An O-for-P substitution (site 1 of 4) in Cu₄SnP₁₀ (R3m) (substituted fraction x = 1/20) was studied in DFT-r2SCAN, where its substitutional energy equals -0.15 eV.